DFT results

Q: What does r2SCAN meta-GGA give for a Zn atom (neighbours O at 1.85, 1.85 and 2.13 Å; nearest metal In at 3.23 Å; 1.99 Å from the defect) at an O vacancy (charge +2; the missing O was bonded to 2 In and 1 Zn; nearest metals Zn at 2.0 Å, In at 2.0 Å, In at 2.6 Å, Ga at 3.1 Å and Ga at 3.2 Å) in amorphous InGaZnO4 (cooled at 270 K/ps) (remark: not checked against measurements; a learned potential made the glass; without the cell's charged background, about 0.2 eV higher per unit of positive charge; with the core hole its sign may differ)?
A: The initial-state Zn 1s binding-energy shift (relative to its element's mean in the defect-free film) is 0.85 eV and the initial-state Zn 1s binding-energy shift (relative to the same atom without the defect) is 1.59 eV.

Task: estimate the r2SCAN meta-GGA result for a Zn atom (bonded to 4 O; 3.41 Å from the defect) at an O vacancy (charge +2; the missing O was bonded to 1 In and 2 Zn; nearest metals In at 2.1 Å, Zn at 2.3 Å, Zn at 3.0 Å, Ga at 3.3 Å and Zn at 3.4 Å) in amorphous In-Ga-Zn oxide (In:Ga:Zn = 1:3:6) (remark: not checked against measurements; a learned potential made the glass; without the cell's charged background, about 0.2 eV higher per unit of positive charge; with the core hole its sign may differ).
Answer: initial-state Zn 1s binding-energy shift (relative to its element's mean in the defect-free film) -0.04 eV and initial-state Zn 1s binding-energy shift (relative to the same atom without the defect) 0.17 eV

Q: What does r2SCAN meta-GGA give for a Zn atom (bonded to 4 O; 2.46 Å from the defect) at interstitial H (charge -1; as a hydroxyl; nearest metals Zn at 2.3 Å, Zn at 2.4 Å, Zn at 2.5 Å, In at 2.5 Å and Zn at 2.7 Å) in non-crystalline In–Ga–Zn oxide with [In]:[Ga]:[Zn] = 2:1:3 (remark: not checked against measurements; a learned potential made the glass; it may ionize in a larger cell; metals trap two of the electrons, and in HSE06 such forms are almost never as stable as charge +1; includes a lasting rearrangement of the glass; without the cell's charged background, about 0.2 eV higher per unit of positive charge; with the core hole its sign may differ)?
A: The initial-state Zn 1s binding-energy shift (relative to its element's mean in the defect-free film) is 0.30 eV and the initial-state Zn 1s binding-energy shift (relative to the same atom without the defect) is 0.34 eV.

Q: What does r2SCAN meta-GGA give for a Zn atom (bonded to 4 O; 3.85 Å from the defect) at interstitial H (charge -1; as H on metal; nearest metals In at 1.8 Å, In at 2.1 Å, Zn at 2.3 Å, In at 3.2 Å and In at 3.3 Å) in amorphous In-Ga-Zn oxide (In:Ga:Zn = 5:1:3) (remark: not checked against measurements; a learned potential made the glass; usually not the lowest form at this charge; includes a lasting rearrangement of the glass; without the cell's charged background, about 0.2 eV higher per unit of positive charge; with the core hole its sign may differ)?
A: The initial-state Zn 1s binding-energy shift (relative to its element's mean in the defect-free film) is 0.58 eV and the initial-state Zn 1s binding-energy shift (relative to the same atom without the defect) is -0.01 eV.

Task: estimate the r2SCAN meta-GGA result for a Zn atom (bonded to 4 O; 2.24 Å from the defect) at interstitial H (charge +1; as a hydroxyl; nearest metals Zn at 2.2 Å, Ga at 2.5 Å, Ga at 2.8 Å, Zn at 2.8 Å and In at 3.0 Å) in non-crystalline In–Ga–Zn oxide with [In]:[Ga]:[Zn] = 3:1:2 (remark: not checked against measurements; a learned potential made the glass; without the cell's charged background, about 0.2 eV higher per unit of positive charge; with the core hole its sign may differ).
Answer: initial-state Zn 1s binding-energy shift (relative to its element's mean in the defect-free film) 0.23 eV and initial-state Zn 1s binding-energy shift (relative to the same atom without the defect) 0.08 eV

Q: What does r2SCAN meta-GGA give for a Zn atom (bonded to 4 O; 3.97 Å from the defect) at an O vacancy holding one H (charge -1; as H on metal; the missing O was bonded to 2 In and 2 Zn; nearest metals Zn at 1.8 Å, In at 2.0 Å, Zn at 2.3 Å, In at 2.7 Å and In at 3.7 Å) in amorphous In-Ga-Zn oxide (In:Ga:Zn = 5:1:6) (remark: not checked against measurements; a learned potential made the glass; it may ionize in a larger cell; metals trap two of the electrons, and in HSE06 such forms are almost never as stable as charge +1; without the cell's charged background, about 0.2 eV higher per unit of positive charge; with the core hole its sign may differ)?
A: The initial-state Zn 1s binding-energy shift (relative to its element's mean in the defect-free film) is -0.02 eV and the initial-state Zn 1s binding-energy shift (relative to the same atom without the defect) is -0.23 eV.

Task: estimate the r2SCAN meta-GGA result for a Zn atom (bonded to 5 O; to 4 O without the defect; 3.49 Å from the defect) at an O vacancy holding two H (charge 0; as two H on metals; the missing O was bonded to 4 Zn; nearest metals Zn at 1.9 Å, Zn at 2.0 Å, Zn at 2.1 Å, Zn at 2.1 Å and Zn at 3.7 Å) in non-crystalline In–Ga–Zn oxide with [In]:[Ga]:[Zn] = 1:1:4 (remark: not checked against measurements; a learned potential made the glass; includes a lasting rearrangement of the glass; with the core hole its sign may differ).
Answer: initial-state Zn 1s binding-energy shift (relative to its element's mean in the defect-free film) -0.06 eV and initial-state Zn 1s binding-energy shift (relative to the same atom without the defect) -0.37 eV

Q: What does r2SCAN meta-GGA give for a Zn atom (bonded to 4 O; 3.40 Å from the defect) (the lower in shift of 2 such) at an O vacancy (charge 0; the missing O was bonded to 1 In and 3 Zn; nearest metals Zn at 1.6 Å, Zn at 1.8 Å, In at 1.9 Å, Zn at 3.1 Å and Zn at 3.2 Å) in amorphous indium-zinc oxide (1:3 In:Zn) (remark: not checked against measurements; a learned potential made the glass; it may ionize in a larger cell; with the core hole its sign may differ)?
A: The initial-state Zn 1s binding-energy shift (relative to its element's mean in the defect-free film) is -0.10 eV and the initial-state Zn 1s binding-energy shift (relative to the same atom without the defect) is -0.05 eV.

Q: What does r2SCAN meta-GGA give for a Zn atom (bonded to 4 O; 2.63 Å from the defect) at interstitial H (charge -1; as a hydroxyl; nearest metals Ga at 2.3 Å, Ga at 2.4 Å, Zn at 2.6 Å, Zn at 2.6 Å and Zn at 2.6 Å) in non-crystalline In–Ga–Zn oxide with [In]:[Ga]:[Zn] = 2:1:1 (remark: not checked against measurements; a learned potential made the glass; it may ionize in a larger cell; metals trap two of the electrons, and in HSE06 such forms are almost never as stable as charge +1; without the cell's charged background, about 0.2 eV higher per unit of positive charge; with the core hole its sign may differ)?
A: The initial-state Zn 1s binding-energy shift (relative to its element's mean in the defect-free film) is 0.00 eV and the initial-state Zn 1s binding-energy shift (relative to the same atom without the defect) is 0.30 eV.

Q: What does r2SCAN meta-GGA give for a Zn atom (bonded to 3 O; to 4 O without the defect; 1.65 Å from the defect) at an O vacancy (charge 0; the missing O was bonded to 1 Ga and 2 Zn; nearest metals Ga at 1.5 Å, Zn at 1.6 Å, Zn at 1.7 Å, Zn at 3.2 Å and Ga at 3.3 Å) in non-crystalline In–Ga–Zn oxide with [In]:[Ga]:[Zn] = 1:1:2 (remark: not checked against measurements; a learned potential made the glass; with the core hole its sign may differ)?
A: The initial-state Zn 1s binding-energy shift (relative to its element's mean in the defect-free film) is 0.70 eV and the initial-state Zn 1s binding-energy shift (relative to the same atom without the defect) is 0.93 eV.

Task: estimate the r2SCAN meta-GGA result for a Zn atom (bonded to 4 O; 2.62 Å from the defect) at interstitial H (charge -1; as H on metal; nearest metals Zn at 1.7 Å, Zn at 1.7 Å, Zn at 2.6 Å, Ga at 2.6 Å and Zn at 3.4 Å) in amorphous gallium-zinc oxide (1:2 Ga:Zn) (remark: not checked against measurements; a learned potential made the glass; usually not the lowest form at this charge; without the cell's charged background, about 0.2 eV higher per unit of positive charge; with the core hole its sign may differ).
Answer: initial-state Zn 1s binding-energy shift (relative to its element's mean in the defect-free film) 0.19 eV and initial-state Zn 1s binding-energy shift (relative to the same atom without the defect) 0.13 eV

Task: estimate the r2SCAN meta-GGA result for a Zn atom (bonded to 4 O; 3.26 Å from the defect) at an O vacancy (charge 0; the missing O was bonded to 3 In; nearest metals In at 1.7 Å, In at 2.0 Å, In at 2.6 Å, Zn at 3.3 Å and In at 3.6 Å) in non-crystalline In–Ga–Zn oxide with [In]:[Ga]:[Zn] = 3:1:1 (remark: not checked against measurements; a learned potential made the glass; with the core hole its sign may differ).
Answer: initial-state Zn 1s binding-energy shift (relative to its element's mean in the defect-free film) -0.21 eV and initial-state Zn 1s binding-energy shift (relative to the same atom without the defect) -0.04 eV

Q: What does r2SCAN meta-GGA give for a Zn atom (bonded to 3 O; to 4 O without the defect; 1.63 Å from the defect) at an O vacancy holding one H (charge -1; as H on metal; the missing O was bonded to 4 Zn; nearest metals Zn at 1.4 Å, Zn at 1.6 Å, Zn at 1.8 Å, Zn at 2.2 Å and Zn at 3.6 Å) in amorphous gallium-zinc oxide (1:5 Ga:Zn) (remark: not checked against measurements; a learned potential made the glass; metals trap two of the electrons, and in HSE06 such forms are almost never as stable as charge +1; without the cell's charged background, about 0.2 eV higher per unit of positive charge; with the core hole its sign may differ)?
A: The initial-state Zn 1s binding-energy shift (relative to its element's mean in the defect-free film) is 0.78 eV and the initial-state Zn 1s binding-energy shift (relative to the same atom without the defect) is 0.67 eV.

Task: estimate the r2SCAN meta-GGA result for a Zn atom (bonded to 4 O; 2.52 Å from the defect) at interstitial H (charge +1; as a hydroxyl; nearest metals Zn at 2.5 Å, Zn at 2.5 Å, Zn at 2.5 Å, Zn at 2.6 Å and Zn at 2.7 Å) in amorphous indium-zinc oxide (1:5 In:Zn) (remark: not checked against measurements; a learned potential made the glass; without the cell's charged background, about 0.2 eV higher per unit of positive charge; with the core hole its sign may differ).
Answer: initial-state Zn 1s binding-energy shift (relative to its element's mean in the defect-free film) 0.24 eV and initial-state Zn 1s binding-energy shift (relative to the same atom without the defect) 0.17 eV